Calculated properties

We ran a mean-field microkinetic model on r2SCAN+rVV10//rev-vdW-DF2 (worse than guessing on published processes) on thermal ALD Ru from Ru(Me-amd)2(CO)2 with successive O2 and H2 exposures on Ru(10-15) (doses: 10 Pa for 2 s then 100 Pa for 10 s then 100 Pa for 10 s, with 5 s purges, Me-amd: N,N'-dimethylacetamidinate) (remark: this model missed its lab check; every site acts as a step edge in the model; the precursor already loosens a ligand as it lands; the model has no sink for the precursor's carbon, so any that stays limits growth; self-limited growth) and found that its net Ru growth per cycle at 200 °C is 6.9 atoms/nm², its net Ru growth per cycle at 300 °C is 10 atoms/nm² and its net Ru growth per cycle at 400 °C is 6.6 atoms/nm².

We ran a mean-field microkinetic model on r2SCAN+rVV10//rev-vdW-DF2 (worse than guessing on published processes) on thermal ALD of RuSi on Ru/Si-terminated CsCl-type RuSi(110) from RuH2(PF3)4, then SiH4 (doses: 10 Pa for 2 s then 100 Pa for 10 s, with 5 s purges) (remark: this model missed its lab check; growth from the precursor alone may be false; unlimited, CVD-like growth from an endless supply of gas, off the film's composition; the precursor alone deposits more if its residues can form a compound; not yet steady) and found that its net Ru growth per cycle at 400 °C is 1.0 atoms/nm² and its net Si growth per cycle at 400 °C is 1.5 atoms/nm².